Calculated properties

crystal & symmetry & system & method & remark & result \\
\hline
ordered Ga$_{0.25}$Al$_{0.75}$Sb$_{0.25}$As$_{0.75}$ & P3m1 & - & DFT-PBEsol & - & G$_{VRH}$ 34.49 GPa; VRH-averaged elastic modulus E 87.88 GPa; C11 113.8 GPa; C12 44.52 GPa; C13 32.28 GPa; C33 137.8 GPa \\
B$_{3}$AlSb$_{3}$As & Pmm2 & - & PET-OMat-S (machine-learned potential) & - & G$_{VRH}$ 55.92 GPa; VRH-averaged elastic modulus E 137.4 GPa; Poisson's ratio from the Hill-averaged bulk and shear moduli 0.229; Vickers hardness (empirical model) 8.444 GPa; longitudinal sound speed in the polycrystalline material 5.505 km/s; polycrystalline transverse sound velocity 3.265 km/s \\
calcium lead telluride CaPbTe$_{2}$ & P4/mmm & in the CaSnTe$_{2}$ lattice & vdW-DF-cx & doubtful: the differences between the cells may be largely numerical noise or rounding & G$_{VRH}$ 22.58 GPa; VRH-averaged elastic modulus E 58.10 GPa; C11 81.06 GPa; C12 50.62 GPa; C13 6.42 GPa; C33 119.3 GPa \\
InGa2Se3 & C2/m & - & PET-OMAD-S+D3(BJ) (machine-learned potential) & - & G$_{VRH}$ 20.22 GPa; VRH-averaged elastic modulus E 50.72 GPa; Poisson's ratio from the Hill-averaged bulk and shear moduli 0.254 \\
B$_{4}$As$_{3}$N & P$\bar{4}$3m & - & GFN1-xTB (tight binding) & - & G$_{VRH}$ 148.8 GPa; VRH-averaged elastic modulus E 351.5 GPa; C11 341.3 GPa; C12 105.1 GPa; C44 173.5 GPa \\
SiTe & Cmc21 & started as Cmc21 & BEEF-vdW & - & G$_{VRH}$ 12.83 GPa; VRH-averaged elastic modulus E 31.01 GPa; Poisson's ratio from the Hill-averaged bulk and shear moduli 0.208 \\
ordered Zr$_{0.5}$Ti$_{0.5}$GeSe & P4mm & - & PET-MAD-S 1.6 (machine-learned potential) & - & G$_{VRH}$ 63.74 GPa; VRH-averaged elastic modulus E 157.5 GPa; C11 173.2 GPa; C12 68.08 GPa; C13 63.21 GPa; C33 160.1 GPa \\
magnesium zinc mercury sulfide MgZnHg$_{4}$S$_{6}$ & Cm & - & PET-OMat-S+D3(BJ) (machine-learned potential) & - & G$_{VRH}$ 17.95 GPa; VRH-averaged elastic modulus E 48.90 GPa; Poisson's ratio from the Hill-averaged bulk and shear moduli 0.362; longitudinal sound speed in the polycrystalline material 3.650 km/s; polycrystalline transverse sound velocity 1.696 km/s; θ$_{D}$^el 197.0 K \\
YZrPt$_{6}$ intermetallic & P4/mmm & - & MACE-MPA-0 (machine-learned potential) & - & G$_{VRH}$ 88.30 GPa; VRH-averaged elastic modulus E 232.4 GPa; C11 299.3 GPa; C12 165.4 GPa; C13 164.7 GPa; C33 305.7 GPa \\
ordered Cd$_{0.5}$Mg$_{0.5}$O & I$\bar{4}$2d & - & SevenNet-0 (machine-learned potential) & - & G$_{VRH}$ 31.33 GPa; VRH-averaged elastic modulus E 85.33 GPa; C11 126.6 GPa; C12 93.56 GPa; C13 91.98 GPa; C33 119.0 GPa \\
HfZr$_{2}$Ag$_{3}$ intermetallic & I4/mmm & - & PET-OMAD-S (machine-learned potential) & - & G$_{VRH}$ 32.79 GPa; VRH-averaged elastic modulus E 89.39 GPa; C11 138.0 GPa; C12 77.45 GPa; C13 102.1 GPa; C33 155.8 GPa \\
Mg3Hg3S4Se2 & P3m1 & - & DFT-r2SCAN & - & G$_{VRH}$ 16.47 GPa; VRH-averaged elastic modulus E 44.95 GPa; C11 78.75 GPa; C12 47.07 GPa; C13 39.50 GPa \\
potassium silver titanium selenide K$_{2}$Ag$_{2}$TiSe$_{4}$ & C222 & - & SevenNet-l3i5+D3(BJ) (machine-learned potential) & - & G$_{VRH}$ 8.24 GPa; VRH-averaged elastic modulus E 22.36 GPa; Poisson's ratio from the Hill-averaged bulk and shear moduli 0.357; longitudinal sound speed in the polycrystalline material 2.847 km/s; polycrystalline transverse sound velocity 1.341 km/s; θ$_{D}$^el 150.7 K \\
BaCa$_{2}$Al$_{2}$Ga$_{2}$ intermetallic & R$\bar{3}$m & - & PET-OMat-S (machine-learned potential) & - & G$_{VRH}$ 26.06 GPa; VRH-averaged elastic modulus E 61.59 GPa; C11 83.78 GPa; C12 15.49 GPa; C13 17.54 GPa; C33 38.86 GPa \\
HgGaSbS & R3m & - & DFT-r2SCAN & - & G$_{VRH}$ 25.82 GPa; VRH-averaged elastic modulus E 66.54 GPa; C11 88.37 GPa; C12 31.51 GPa; C13 30.93 GPa; C33 111.3 GPa \\
ordered Sc$_{2}$Se$_{0.5}$S$_{0.5}$Te$_{2}$ & Pm & - & PET-OMAD-S+D3(BJ) (machine-learned potential) & - & G$_{VRH}$ 22.04 GPa; VRH-averaged elastic modulus E 55.76 GPa; Poisson's ratio from the Hill-averaged bulk and shear moduli 0.265 \\
Cs2K2ZnBi2 & R-3m & - & DFT-PBEsol & - & G$_{VRH}$ 5.63 GPa; VRH-averaged elastic modulus E 14.41 GPa; C11 19.77 GPa; C12 7.35 GPa; C13 3.83 GPa \\
chromium iron gallium nitride Cr$_{2}$FeGaN & P4/mmm & - & PET-OMat-S (machine-learned potential) & - & G$_{VRH}$ 98.96 GPa; VRH-averaged elastic modulus E 244.7 GPa; C11 325.1 GPa; C12 28.10 GPa; C13 89.32 GPa; C33 336.2 GPa \\
Mn$_{6}$BGe$_{2}$ & P$\bar{6}$2m & - & SevenNet-l3i5 (machine-learned potential) & doubtful: it relaxed to a cell whose proportions differ from the given one's by over 8% & G$_{VRH}$ 52.33 GPa; VRH-averaged elastic modulus E 140.5 GPa; C11 209.9 GPa; C12 145.3 GPa; C13 116.2 GPa; C33 177.6 GPa \\
Hf$_{8}$Ru$_{3}$Zn intermetallic & P4/mmm & - & MACE-MPA-0 (machine-learned potential) & - & G$_{VRH}$ 58.21 GPa; VRH-averaged elastic modulus E 154.6 GPa; C11 247.7 GPa; C12 94.28 GPa; C13 112.1 GPa; C33 215.9 GPa \\
strontium lead telluride SrPb$_{2}$Te$_{3}$ & Immm & - & DFT-r2SCAN & - & G$_{VRH}$ 22.59 GPa; VRH-averaged elastic modulus E 56.94 GPa; Poisson's ratio from the Hill-averaged bulk and shear moduli 0.260; longitudinal sound speed in the polycrystalline material 3.200 km/s; polycrystalline transverse sound velocity 1.822 km/s \\
Sc$_{5}$PdSn$_{4}$ intermetallic & P4/mmm & - & PET-OMAD-S (machine-learned potential) & - & G$_{VRH}$ 28.60 GPa; VRH-averaged elastic modulus E 76.07 GPa; C11 111.7 GPa; C12 42.03 GPa; C13 60.39 GPa; C33 130.4 GPa \\
chromium cobalt sulfide CrCo$_{3}$S$_{6}$ & R$\bar{3}$ & - & MACE-MPA-0 (machine-learned potential) & - & G$_{VRH}$ 46.06 GPa; VRH-averaged elastic modulus E 114.9 GPa; C11 174.2 GPa; C12 64.41 GPa; C13 43.55 GPa; C33 83.57 GPa \\
CClN & I4mm & - & MACE-MPA-0+D3(BJ) (machine-learned potential) & - & G$_{VRH}$ 6.58 GPa; VRH-averaged elastic modulus E 17.48 GPa; C11 21.63 GPa; C12 11.33 GPa; C13 8.47 GPa; C33 64.13 GPa \\